First-principles data

- CoCr2Se4 (space group C2/m), (20-1) surface: DFT-r2SCAN E_ads of COOH (r2SCAN) 0.25 eV, E_ads of HCOO (r2SCAN) -1.29 eV, adsorption energy of COOH relative to that of HCOO at the r²SCAN level 1.543 eV
- Mn3Fe3Ga2 (space group P-4m2, no. 115), (112) slab, slab: large: DFT-r2SCAN E_ads of COOH (r2SCAN) -1.61 eV, E_ads of HCOO (r2SCAN) -2.35 eV, adsorption energy of COOH relative to that of HCOO at the r²SCAN level 0.735 eV
- Fe4GeAs3 (space group Pm, no. 6), (101) slab: DFT-r2SCAN E_ads of COOH (r2SCAN) -1.13 eV, E_ads of HCOO (r2SCAN) -1.75 eV, adsorption energy of COOH relative to that of HCOO at the r²SCAN level 0.62 eV
- YMgCo2Ni2 (space group Imm2), (011) surface: DFT-r2SCAN E_ads of COOH (r2SCAN) -3.13 eV, E_ads of HCOO (r2SCAN) -4.17 eV, adsorption energy of COOH relative to that of HCOO at the r²SCAN level 1.041 eV
- W6Fe7 mu phase, (0001) slab: DFT-r2SCAN E_ads of COOH (r2SCAN) -2.47 eV, E_ads of HCOO (r2SCAN) -2.86 eV, adsorption energy of COOH relative to that of HCOO at the r²SCAN level 0.384 eV
- Ta7Fe6 (space group R-3m, no. 166), (0001) slab: DFT-r2SCAN E_ads of COOH (r2SCAN) -2.95 eV, E_ads of HCOO (r2SCAN) -4.16 eV, adsorption energy of COOH relative to that of HCOO at the r²SCAN level 1.213 eV